Calculated properties

crystal; space group; theory; remark; calculated smallest valence-to-conduction band gap at the same k-point [eV]
Al2BIn2Sb5; Imm2; r2SCAN+SOC; doubtful: the gap is so narrow that the bands may be crossed or inverted; 0.109